Computed values

MACE-MPA-0 (machine-learned potential) gives a neutral Be monovacancy in beta-BeO (O-rich limit, 32-atom supercell) an E_f of 2.34 eV.
PBE gives a neutral B interstitial in Hf5CN4 (R-3m) (30-atom cell, from the pure elements) an E_f of 3.95 eV.
revPBE predicts that a neutral Mg-on-Ge antisite in Mg2GeSiO6 (R3) (40-atom cell, from the pure elements) (remark: doubtful: it includes the strain energy of another functional's geometry) has an E_f of 2.08 eV.
r2SCAN predicts that a neutral N monovacancy (site 6 of 6) in Al₅InN₆ (No. 8) (36-atom supercell, referenced to the pure elements) has an E_f of 5.05 eV.
MACE-MPA-0 (machine-learned potential) gives a neutral Ni monovacancy in Ni₂CoS₄ (No. 141) (28-atom supercell, referenced to the pure elements) an E_f of 2.16 eV.
MS2 predicts that a neutral Ge-on-Si antisite (next to 2 C) in Ge3Si2C (Cm) (36-atom cell, from the pure elements) (remark: doubtful: it includes the strain energy of another functional's geometry) has an E_f of 0.14 eV.
r2SCAN gives a neutral Ni monovacancy (next to 3 Fe, 3 Ni and 6 Pt) in NiPtFe (No. 8) (36-atom supercell, referenced to the pure elements) (remark: doubtful: it includes the strain energy of another functional's geometry) an E_f of 1.44 eV.
r2SCAN predicts that a neutral Pt antisite on the Se site (site 3 of 5) in a sheet of Pt₃SSe₅ (27-atom supercell, referenced to the pure elements) (remark: doubtful: it includes the strain energy of another functional's geometry) has an E_f of 1.97 eV.
MACE-MPA-0 (machine-learned potential) predicts that a neutral In-on-Al antisite (site 1 of 3) in Al3InP2Sb2 (P1) (32-atom cell, from the pure elements) has an E_f of 0.55 eV.
MACE-MPA-0+D3(BJ) (machine-learned potential) predicts that a neutral Cd-on-Zn antisite in Cd3ZnS4 (P3m1) (32-atom cell, from the pure elements) has an E_f of 0.16 eV.
PBEsol predicts that neutral interstitial Li in Zn₅Mg₂O₇ (No. 160) (42-atom supercell, referenced to the pure elements) (remark: doubtful: it includes the strain energy of another functional's geometry) has an E_f of -0.29 eV.
AM05 gives a neutral Ca monovacancy in MgCaO₄ (No. 14) (24-atom supercell, referenced to the pure elements) (remark: doubtful: it includes the strain energy of another functional's geometry) an E_f of 8.03 eV.
PBE predicts that a neutral Sc monovacancy (site 2 of 3) in Al₂Sc₃YN₆ (No. 156) (48-atom supercell, referenced to the pure elements) (remark: doubtful) has an E_f of 9.04 eV.
MACE-MPA-0 (machine-learned potential) gives a neutral P monovacancy in SnCdPAs (No. 160) (28-atom supercell, referenced to the pure elements) an E_f of 0.35 eV.
PBE+D3(BJ) predicts that neutral interstitial O in CsBC₇ (No. 38) (36-atom supercell, referenced to the pure elements) (remark: doubtful: it includes the strain energy of another functional's geometry) has an E_f of 0.31 eV.
WC gives neutral interstitial Li in Zn₂MgO₃ (No. 156) (48-atom supercell, referenced to the pure elements) (remark: doubtful: it includes the strain energy of another functional's geometry) an E_f of -0.26 eV.
PBE+D3(BJ) gives a neutral Se monovacancy (site 1 of 3) in As₂Se₃ (No. 12) (As-rich limit, 30-atom supercell) an E_f of 1.48 eV.
LDA predicts that a neutral Hg antisite on the Pd site in HgPdCs₂I₆ (No. 139) (40-atom supercell, referenced to the pure elements) (remark: doubtful: it includes the strain energy of another functional's geometry) has an E_f of -0.05 eV.
r2SCAN gives neutral interstitial H in AlIn₂AsSb₂ (No. 156) ((0001) biaxial strain ε = +2% (indexed on the ordered crystal's axes), 24 atoms per cell, elemental reference states) (remark: doubtful: it includes the strain energy of another functional's geometry) an E_f of 1.36 eV.
MACE-MPA-0+D3(BJ) (machine-learned potential) predicts that a neutral Sn monovacancy in SnZrBa₂O₆ (No. 225) (40-atom supercell, referenced to the pure elements) has an E_f of 10.86 eV.
MACE-MPA-0 (machine-learned potential) gives a neutral Se monovacancy (next to 1 Ga and 3 In) in Ga₂InScSe₆ (No. 164) (40-atom supercell, referenced to the pure elements) an E_f of 0.77 eV.
PBE predicts that a neutral Sb monovacancy (site 2 of 2) in GeSb₂Se₂Te₂ (No. 160) (28-atom supercell, referenced to the pure elements) (remark: doubtful: it includes the strain energy of another functional's geometry) has an E_f of 1.04 eV.
PBEsol predicts that a neutral Se antisite on the S site in SnSSe (No. 74) (24-atom supercell, referenced to the pure elements) has an E_f of 0.15 eV.
PBE+D3(BJ) predicts that a neutral Te monovacancy in HfSiTe (No. 129) (24-atom supercell, referenced to the pure elements) has an E_f of 3.37 eV.